| Compound | Case | Functional | Remark | Result |
|---|---|---|---|---|
| reaction Ta((CH3)3CN)(NH3)* → Ta((CH3)3CN)(NH2)* + H* on N-terminated ε-TaN(10-11) | - | optB88-vdW//rev-vdW-DF2 | the same calculation in rev-vdW-DF2 missed its lab check | activation barrier from the adsorbed reactant 0.61 eV |
| the reaction SiH2N(C(CH3)(NCH(CH3)2))(CH(CH3)2)* → iPr-amd* + SiH2* on Co/Si-terminated CoSi(100) | iPr-amd: N,N'-diisopropylacetamidinate | rev-vdW-DF2 | this method missed its lab check | activation barrier from the adsorbed reactant 0.19 eV |
| H-passivated Ge(100)-2×1 with each dimer atom bonded to one H | reaction Ge2H6 → GeH2(GeH3)* + H*, 10 Pa gas pressure, 1.28 nm² cell | transition-state theory on optB88-vdW//r²SCAN+rVV10 | r2SCAN+rVV10 missed its lab check on sticking probabilities; with estimated vibrations | log10 of the net rate per site in s⁻¹, ignoring competing reactions (150 °C) -13.2; log10 of the net rate per site in s⁻¹, ignoring competing reactions (250 °C) -10.4; log10 of the net rate per site in s⁻¹, ignoring competing reactions (350 °C) -8.6; log10 of the net rate per site in s⁻¹, ignoring competing reactions (450 °C) -8.3 |
| atomic H adsorbed on Cu(100), with half a layer of Cl in fourfold hollows (c(2×2)) | areal density of adsorbates: 0.99 nm⁻² | vdW-DF2 | not checked against measurements | adsorption energy (negative if bound) -2.00 eV; adsorption energy (against half a free H2 molecule) 0.45 eV |
| gas-phase reaction Ru(thd)2(CO)2 + NH3 → Ru(NH2)(thd)(CO)2 + Hthd | thd: 2,2,6,6-tetramethyl-3,5-heptanedionato | PBE0-D3(BJ) | not checked against measurements | reaction enthalpy at 298 K 132.8 kJ/mol; reaction entropy at 298 K and 1 bar 68 J/(mol K) |
| amorphous In-Zn oxide (In:Zn = 1:5) | O atom (neighbours Zn at 1.93 Å (which has 4 O), Zn at 1.95 Å (3 O), In at 2.01 Å (5 O); 2.89 Å from the defect) at an O vacancy holding one H (charge +1; as H on metal; the missing O was bonded to 4 Zn; nearest metals Zn at 1.8 Å, Zn at 1.8 Å, Zn at 2.4 Å, Zn at 2.9 Å and Zn at 3.1 Å) | r2SCAN | not checked against measurements; a learned potential made the glass; without the cell's charged background, about 0.2 eV higher per unit of positive charge; with the core hole its sign may differ | initial-state O 1s binding-energy shift (relative to its element's mean in the defect-free film) -0.90 eV; initial-state O 1s binding-energy shift (relative to the same atom without the defect) -0.87 eV |
| amorphous In2O3 | O atom (neighbours In at 2.08 Å (which has 5 O), In at 2.20 Å (6 O), In at 2.29 Å (5 O), In at 2.33 Å (6 O)), defect-free, quenched sample 1, rearranged to a lower form, 1 eV broadening, energy scale calibrated to ZnO's measured peak | r²SCAN with a full core hole | such values missed their lab check; a learned potential made the glass | onset of the O K-edge absorption (where the cross-section reaches 0.25 Mb) 531.71 eV; centroid of the O K-edge absorption (over 528 to 548 eV) 538.02 eV; peak energy of the O K-edge absorption (1st of 3 peaks) 533.5 eV; peak energy of the O K-edge absorption (2nd of 3 peaks) 537.7 eV; peak energy of the O K-edge absorption (3rd of 3 peaks) 545.3 eV |
| OH-terminated amorphous SiO2 (4.1 OH nm⁻²) | reaction O-H* + HfCpCl3 → O-Hf(C5H5)Cl2* + HCl (HfCpCl3 = trichloro(cyclopentadienyl)hafnium) at a full inhibitor layer of (dimethylamino)trimethylsilane (bound by SiMe3(NMe2) + H* → SiC3H9* + C2H7N; 2.8 per nm²), less one molecule per cell,, 10 Pa gas pressure, 1.45 nm² cell | transition-state theory on HSE06-D3(BJ)//r²SCAN+rVV10 | not checked against measurements; one patch of a glass that a learned potential made; the slab has a lower form; with estimated vibrations | Arrhenius activation energy of the reaction from the adsorbed state (250 °C) 0.71 eV; log10 of the rate constant of the reaction from the adsorbed state in s⁻¹ (250 °C) 5.1; log10 of the reverse rate constant in s⁻¹ (250 °C) 9.8; Arrhenius activation energy of desorption of the gaseous product (250 °C) 0.15 eV; log10 of the rate constant of desorption of the gaseous product in s⁻¹ (250 °C) 13.0; log10 of the reaction probability per collision (250 °C) -5.3 |
| amorphous HfO2 with 6.7 OH per nm² | reaction Hf(NMe2)4 → HfC8H24N4(H)* (in which the surface's O-H bond parts, with what it took from the surface in brackets; Hf(NMe2)4 = tetrakis(dimethylamido)hafnium) at a full inhibitor layer of trimethoxy(propyl)silane (bound by Si(nPr)(OMe)3 + H* → SiC5H13O2* + CH4O; 2.5 per nm²), 1.19 nm² cell, gas at 10 Pa | transition-state theory on HSE06-D3(BJ)//r²SCAN+rVV10 | not checked against measurements; an unconfirmed saddle; one patch of a glass that a learned potential made; with estimated vibrations | Arrhenius activation energy of the reaction from the adsorbed state (250 °C) 1.24 eV; log10 of the rate constant of the reaction from the adsorbed state in s⁻¹ (250 °C) -2.0; log10 of the reverse rate constant in s⁻¹ (250 °C) 12.6; log10 of the forward rate per site in s⁻¹, ignoring the reverse reaction (250 °C) -11.4 |
| Si-N bond breaking by HF(aq) plus H3O⁺(aq) in SiCN modeled as a Si(NH2)3-NHSi(CH3)3 cluster | reactants plus 3 explicit H2O, preformed etchant complex conc. 1 M, associative mechanism | LC-ωPBE-D3(BJ)/SMD//B3LYP-D4 | this method missed its lab check | Gibbs energy of the reactant complex relative to the separated reactants (25 °C) -56.1 kJ/mol; Gibbs energy of the first transition state relative to the separated reactants (Si-F forms, 25 °C) -31.3 kJ/mol; Gibbs energy of the first intermediate relative to the separated reactants (adduct, 25 °C) -120.3 kJ/mol; Gibbs energy of the second transition state relative to the separated reactants (Si-O forms, 25 °C) -64.0 kJ/mol; Gibbs energy of the second intermediate relative to the separated reactants (adduct, 25 °C) -92.0 kJ/mol; Gibbs energy of the third transition state relative to the separated reactants (2 H transfers, 25 °C) -82.3 kJ/mol |
| gas-phase ligand-exchange reaction HfCl4 + Zn(C2H5)2 → Hf(C2H5)Cl3 + Zn(C2H5)Cl | - | ωB97X-D3(BJ) | - | Hf-C distance (new bond in the first product) 2.17 Å; Hf-C Mayer bond order (new bond in the first product) 1.07; Hirshfeld charge on the Hf in the first product 0.67 e; Zn-Cl distance (new bond in the second product) 2.11 Å; Zn-Cl Mayer bond order (new bond in the second product) 1.02; Hirshfeld charge on the Zn in the second product 0.50 e |
| amorphous indium gallium oxide with an atomic In:Ga ratio of 1:1 | O atom (of a hydroxyl; neighbours In at 2.17 Å (which has 5 O), In at 2.34 Å (6 O), In at 2.59 Å (7 O); H at 0.980 Å; 0.98 Å from the defect) at interstitial H (charge +1; as a hydroxyl; nearest metals In at 2.7 Å, In at 2.7 Å, In at 2.9 Å, Ga at 2.9 Å and In at 3.0 Å), 1 eV smearing, energy calibration from the experimental ZnO peak position | LAK with a full core hole on r²SCAN geometries | such values missed their lab check; a learned potential made the glass | onset of the O K-edge absorption (where the cross-section reaches 0.25 Mb) 533.22 eV; centroid of the O K-edge absorption (over 528 to 548 eV) 539.15 eV; peak energy of the O K-edge absorption (1st of 2 peaks) 537.2 eV; peak energy of the O K-edge absorption (2nd of 2 peaks) 539.4 eV |